[vdW-DF-C09] LaNiCu2 (R3m), neutral Cu-site vacancy (6-fold site), 32-atom cell, from the pure elements (remark: doubtful: it includes the strain energy of another functional's geometry): formation energy = 1.80 eV
[HSE06 hybrid DFT] ZrSnO4 (C2/c), (001) facet, 5.7 Å film: computed band gap = 3.41 eV
[MEAM (force field)] Fe3Pt (R-3m), (0001) facet, 4.3 Å film: surface energy = 2.80 J/m²
[DFT (PBEsol)] Fe3Ru5Co2Ni4 (Amm2) (remark: doubtful: the cell and its end members may not have kept one structure): energy of mixing from Fe4CoNi2 and Ru4CoNi2 in the Fmm2 structure = 1.769 meV/atom